PBEsol at r²SCAN's lattice run on alpha-quartz SiO2, C_O-F_i associate, charge -1, C1 symmetry, local vibrational mode: the only one, shared by the defect's F and C, in a phonon gap (remark: its lab check passed, but had no case like this) finished: harmonic wavenumber = 989 cm-1
HSE06 at r²SCAN's lattice run on diamond cubic Si (Fd-3m), As on Si's site next to interstitial Cl, charge 0, Cs symmetry, local vibrational mode: the only one, mainly a stretch of Si-Cl finished: harmonic wavenumber (64-site cell, one k-point) = 559 cm-1